DFT results

We ran r2SCAN+rVV10 on fluorinated monoclinic ZrO2(001), with 7.5 bridging F per nm², after replacing 0.9 O per nm² by 2 F each (1.07 nm² cell) (remark: a rebuilt layer, which a real surface needn't reach; from a provisional projection) and found that its bond-averaged F-Zr ICOHP for added F atoms with Zr coordination number 1 is -6.79 eV and its mean F-Zr bond order (ICOBI) for added F bonded to 1 Zr is 0.87.